Calculated properties

Na2UF8 (space group I4/mmm)
functional: r2SCAN meta-GGA
ΔE(VB1–VB2): 0.08 eV

tetragonal BaMgAuSn₂ (space group I4̄m2)
functional: r2SCAN meta-GGA
plasma energy: 4.14 eV
Fermi velocity vF (rms): 8.42 ×10⁵ m/s
ρ0 × λ: 24.6 ×10⁻¹⁶ Ω m²
minimum unscreened plasma frequency: 3.88 eV
max. plasma freq.: 4.27 eV
product of resistivity and electron mean free path along the most favourable axis: 23.3 ×10⁻¹⁶ Ω m²

monoclinic K₂Li₂NpSe₄ (space group C2/m), 237Np Mössbauer parameters
functional: r2SCAN+rVV10
δ(Np) relative to NpAl₂: 0.00 mm/s

triclinic C₇H₇N₂NdO₈ (space group P1̄)
functional: r2SCAN+rVV10
⟨V_Bader⟩(Nd): 15.7 Å3
⟨V_Bader⟩(C): 7.5 Å3
⟨V_Bader⟩(O): 15.7 Å3
⟨V_Bader⟩(N): 13.9 Å3
⟨V_Bader⟩(H): 3.6 Å3

trigonal BaLaPd₂Ga₂ (space group P3̄m1)
functional: r2SCAN meta-GGA
Ga-site Vzz: 12.8 ×10²¹ V/m²
Ga quadrupolar asymmetry parameter ηQ: 0.00
Ga quadrupolar coupling constant CQ (absolute value): 52.9 MHz
maximum gallium nuclear quadrupole resonance (NQR) frequency: 26.4 MHz

orthorhombic TaNb₆Mo (space group Cmmm)
functional: r2SCAN meta-GGA
worst-axis resistivity scaling figure of merit ρ0 × λ: 7.19 ×10⁻¹⁶ Ω m²

Mg2Ni (space group Fddd)
functional: r2SCAN meta-GGA
computed band gap: 0.00 eV

monoclinic LaCoAl (space group P2₁/c)
functional: r2SCAN meta-GGA
5d-projected electron count per La site in the occupied bands: 2.4
EF-referenced center of mass of the occupied La 5d partial DOS: -2.18 eV
4f-projected electron count per La site in the occupied bands: 0.3
EF-referenced center of mass of the occupied La 4f partial DOS: -1.31 eV
3d-projected electron count per Co site in the occupied bands: 8.0
EF-referenced center of mass of the occupied Co 3d partial DOS: -1.62 eV